Simulation summary

Task: estimate the r²SCAN+rVV10 result for the etch reaction ZrF4(s) + 4 Htfac(g) → Zr(tfac)4(g) + 4 HF(g) (tfac = trifluoroacetylacetonate) of ZrF4 bulk phase (C2/c).
Answer: overall reaction energy per removed atom 2.31 eV

Q: What does HSE06-D3(BJ)//r²SCAN+rVV10 give for the reaction Ga* + 3 F* + 3 HNMe2(g) → Ga(NMe2)3(g) + 3 HF(g) at the added Ga atom (originally bonded to 6 F) on GaF3(01-12) with one added GaF3 unit (2.01 nm² cell) (remark: r2SCAN+rVV10 missed its lab check on which materials etch)?
A: The overall reaction energy per removed atom is 3.84 eV.

Q: What does RPBE//r²SCAN+rVV10 give for the reaction Hf* + 4 F* + PMe3(g) → Hf vacancy + HfF4(PMe3)(g) at a top Hf atom (originally bonded to 6 F; already out on the surface, 6.3 Å from its lattice site) on fluorinated m-HfO2(-111) with 18.3 F/nm² (in a rebuilt form of the surface, 1.31 nm² cell) (remark: not checked against measurements; the surface has many rebuilt forms, and lower ones may exist; the surface is metastable, as it has a lower form)?
A: The overall reaction energy per removed atom is 0.33 eV.

Q: What does r²SCAN+rVV10 give for the reaction Al* + 3 F* + 3 iPrOH(g) → Al(OiPr)3(g) + 3 HF(g) at the added Al atom (originally bonded to 5 F) on α-AlF3(01-12) with an added AlF3 monomer (1.92 nm² cell) (remark: this method missed its lab check on which materials etch)?
A: The overall reaction energy per removed atom is 5.00 eV.